DFT results

Calculations on Ti₄Co₂AgIn₄ [P2/m, no. 10] with r²SCAN yield an E_form of -0.3 eV atom⁻¹. With r²SCAN, we obtain for Ba₂B₇O₈N₃ [C2, no. 5] an E_form of -2.4 eV atom⁻¹. With r²SCAN, we obtain for ordered Na₀.₂₅Li₀.₇₅SiF₅ [I4₁/a, no. 88] an E_form of -3.3 eV atom⁻¹. With GGA-PBE, we obtain for LiSrTe₂ [P4/nmm, no. 129] an E_form of -1.2 eV atom⁻¹. Calculations on Rb₂ZnSnTe₄ [Fddd, no. 70] with r2SCAN+rVV10 yield an E_form of -0.7 eV atom⁻¹. Calculations on BaFeGaO₄ [P6₃, no. 173] with r2SCAN+U yield an E_form of -2.3 eV atom⁻¹. With HSEsol, we obtain for CuCdBS₃ [Cc, no. 9] an E_form of -0.5 eV atom⁻¹. With r2SCAN+rVV10, we obtain for indium vanadate-III an E_form of -2.3 eV atom⁻¹. With GGA-PBE, we obtain for NaZnSb (sodium zinc antimonide) [P4/nmm, no. 129] an E_form of -0.3 eV atom⁻¹. Calculations on LiScSe₂ [R3̄m, no. 166] with GGA-PBE yield an E_form of -1.6 eV atom⁻¹. Calculations on Ta2CS2 [P3m1] with r2SCAN+rVV10 yield an E_form of -1.1 eV atom⁻¹. Calculations on LiLaN2 [Amm2] with r²SCAN yield an E_form of -0.7 eV atom⁻¹. Calculations on Cs₃Zn₄Sb₅O₁₈ [R32, no. 155] with r2SCAN+rVV10 yield an E_form of -1.7 eV atom⁻¹. With r2SCAN+U, we obtain for FeScF₆ [R3̄, no. 148] an E_form of -3.4 eV atom⁻¹. Calculations on BaCuSi2O6 [P4/mmm] with r²SCAN yield an E_form of -2.7 eV atom⁻¹. In the lab, Ba(OH)2(H2O) (phase not stated) shows a formation enthalpy of -299 kcal/mol (298 K). Calculations on Ba(OH)2·H2O [Pm] with r2SCAN+rVV10 yield an E_form of -1.6 eV atom⁻¹. In the lab, LaSb (NaCl type, Fm-3m) shows a formation enthalpy of -70.8 kcal/mol, or -1.54 eV/atom. With r2SCAN+rVV10, we obtain for LaSb (lanthanum antimonide) [P4/mmm, no. 123] an E_form of -1.2 eV atom⁻¹. With r2SCAN+U, we obtain for Sr2MnSF4 [P63/mmc] an E_form of -3.4 eV atom⁻¹. Calculations on NiMn₂FeO₆ [R3, no. 146] with r²SCAN yield an E_form of -1.8 eV atom⁻¹. Calculations on Sr₂InNbO₆ [Fm3̄m, no. 225] with r2SCANh yield an E_form of -2.9 eV atom⁻¹. With r²SCAN, we obtain for K₄MnN₃ [P1̄, no. 2] an E_form of -0.3 eV atom⁻¹. With r²SCAN, we obtain for A-site-ordered BaYMn₂O₆ [C2/m, no. 12] an E_form of -2.8 eV atom⁻¹. With HSEsol, we obtain for CaAl₂Se₄ [R3̄m, no. 166] an E_form of -1.3 eV atom⁻¹. Calculations on Tl₂HfO₂F₂ [Cmmm, no. 65] with HSE yield an E_form of -2.5 eV atom⁻¹.